| formula | symmetry | system | functional | remark | result |
|---|---|---|---|---|---|
| Cl atom loss from gaseous SO2Cl2 to form SO2Cl | - | - | PBE0-D3(BJ)//ωB97X-D3(BJ) | not checked against measurements | bond dissociation energy at 0 K 2.55 eV |
| process B(O)H(g) + e⁻ → BH(g) + O⁺(g) + 2e⁻ | - | - | PBE0-D3(BJ)//ωB97X-D3(BJ) | not checked against measurements | thermodynamic energy threshold E_thr at 0 K 23.44 eV |
| amorphous SiO2 with 4.1 OH groups/nm² | - | N atom (in NH2; bonded to 2 H, and to O of the surface; accepting an H bond from O) of reacted NH (turned into NH2 (with H from the slab, on O)), surface coverage 0.69 nm⁻² | HSE06 ΔSCF on r2SCAN+rVV10 geometries | its lab check passed, but had no case like this; one small patch, and a learned potential made the glass; the surface is metastable, as it has a lower form; other products may be lower | N 1s BE (vs. E_vac of the adsorbate-free surface, one-point calibration to experiment) 407.14 eV |
| amorphous In-Ga-Zn-O (In:Ga:Zn = 2:1:2) | - | O atom (bonded to 1 In, 2 Ga and 1 Zn; 3.40 Å from the defect) at an O vacancy holding one H (charge +1; as H on metal; the missing O was bonded to 2 In, 1 Ga and 1 Zn; nearest metals Zn at 1.9 Å, In at 2.2 Å, Ga at 2.4 Å, In at 2.6 Å and Zn at 3.1 Å) | r2SCAN | not checked against measurements; a learned potential made the glass; without the cell's charged background, about 0.2 eV higher per unit of positive charge; with the core hole its sign may differ | O 1s XPS binding energy shift (initial-state approximation) referenced to the mean of all O sites in the defect-free film 0.17 eV; O 1s BE shift (initial state only, same atom, defective minus pristine) -0.02 eV |
| bilayer model 2 of a-SiO2 on top of a-InGaZnO4 | - | O atom (bonded to 1 Si at 1.65 Å and 2 Zn at 1.87 to 2.08 Å; 0.1 Å into the amorphous InGaZnO4 from the interface) in a stack | HSE06 ΔSCF | atoms' shifts narrowly missed their lab check; one small model of the interface | O 1s BE shift (reference: mean peak position inside the amorphous InGaZnO4 film) 1.48 eV |
| amorphous In-Ga-Zn oxide (In:Ga:Zn = 1:4:1) | - | O atom (bonded to 1 In and 2 Ga; 3.48 Å from the defect) at interstitial H (charge +1; as a hydroxyl; nearest metals In at 2.5 Å, In at 2.7 Å, Ga at 3.0 Å, In at 3.2 Å and In at 3.3 Å) | LAK on r2SCAN geometries | such values missed their lab check; a learned potential made the glass | C_Q(¹⁷O) 6.12 MHz |
| Si(001)/SiO2/HfO2 structure with aluminum incorporated in the gate dielectric | - | Al atom (bonded to 5 O at 1.80 to 2.06 Å; 1.7 Å into the amorphous HfO2 from the SiO2/HfO2 interface nearest the channel's upper face) in a stack | HSE06 | one small model of the interface | Al IAO charge (ground state) 1.23 e |
| Y-doped wurtzite GaN with Y on 33.3% of cation sites | - | (0001) film, 0% epitaxial strain, one Ga32Y16N48 SQS supercell | r2SCAN+rVV10 | not checked against measurements | unit-cell parameter a 3.398 angstrom; lattice parameter c 5.298 angstrom |
| C (carbon) | No. 227 | substitutional N (N_C), charge 0, spin 1/2, about C3v symmetry, nucleus: N with 3 C at 1.47 Å, part of the defect, 2.04 Å from the atom with the most spin | HSE06 | - | smallest-magnitude principal value of the ¹⁴N hyperfine tensor 71.4 MHz; ¹⁴N A-tensor eigenvalue of intermediate magnitude 71.4 MHz; ¹⁴N hyperfine A-tensor eigenvalue with the largest absolute value 104 MHz; core spin-polarisation contribution to the ¹⁴N Fermi contact term -9.92 MHz |
| ZrO2(001) (monoclinic, clean surface) | - | surface Zr atom (bonded to 6 O; 1.1 Å below the surface's top heavy atom; one of 4 alike) | r2SCAN ΔSCF on r2SCAN+rVV10 geometries | its lab check passed, but had no case like this; the surface is metastable, as it has a lower form; less sure for a transition metal in a compound | Zr 3d5/2 core-level shift with respect to the substrate line -0.14 eV; Zr 3d5/2 CLS in the initial-state approximation, relative to the substrate peak -0.33 eV; final-state contribution to the Zr 3d5/2 core-level shift relative to the substrate peak 0.19 eV |
| NiAl (nickel monoaluminide) | No. 221 | (320) slab, unreconstructed stepped surface with (110) terraces, edge termination ranked second in stability by PBEsol at midpoint chemical potentials, minimum coordination number 8 (on Ni), Al-deficient by 0.5 atoms per period vs. bulk and terraces | PBEsol | not checked against measurements | specific surface energy (chemical potentials midway between the pure elements' limits) 2.28 J/m^2 |
| Pt5CdP | P4/mmm | r2SCAN structure | r2SCAN + Boltzmann transport with a constant mean free path | this method missed its lab check | apparent Hall density at T = 295 K based on the magnitude of the average R_H 1.47 ×10²² cm⁻³; ratio of Hall mobility to mean free path (in nm) at 295 K 2.74 cm2/V·s |
| solid Si3O2Cl8 (SMILES Cl[Si](Cl)(Cl)O[Si](Cl)(Cl)O[Si](Cl)(Cl)Cl) | - | molecular solid, space group: Pnma, formula units per primitive cell: 4 | rev-vdW-DF2 | this method missed its lab check on differences between like compounds; melting and decomposition are ignored; a very soft mode may overstate the entropy and pressure; this functional's sublimation energies depend on the pseudopotentials | decimal logarithm of the saturated vapour pressure in Pa at 0 °C -0.7; decimal logarithm of the saturated vapour pressure in Pa at 25 °C 0.7; decimal logarithm of the saturated vapour pressure in Pa at 50 °C 1.9; decimal logarithm of the saturated vapour pressure in Pa at 100 °C 3.9; temperature for a sublimation pressure of 1 Torr 328 K |
| amorphous Ta2O5 with 4.7 OH/nm² | - | reaction O-H* + Hf(NMe2)4 → O-Hf(NMe2)3* + HNMe2 (Hf(NMe2)4 = tetrakis(dimethylamido)hafnium) at a full inhibitor layer of acetic acid (bound by AcOH + OH* → C2H3O2* + H2O; 3.9 per nm²), less one molecule per cell,, supercell area of 1.27 nm² | rev-vdW-DF2//r2SCAN+rVV10 | not checked against measurements; one patch of a glass that a learned potential made; the separated products may be too high; the slab has a lower form | reaction energy from the separated reactants to the separated products -1.46 eV |
| the gas-phase ion-pair formation e⁻ + WF3(NH2) → WF3⁺ + NH2⁻ + e⁻ | - | - | ωB97M-V//ωB97X-D3(BJ) | not checked against measurements; a ground state's spin is unsure; spin-contaminated | thermodynamic energy threshold E_thr at 0 K 11.51 eV |
| wurtzite AlN | - | (0001) film at 0% biaxial strain, uniform polarization reversal through the layered hexagonal structure | HSE06 on r2SCAN+rVV10 geometries | not checked against measurements | transition-state energy for polarization switching, relative to the initial polar state 431.1 meV per formula unit |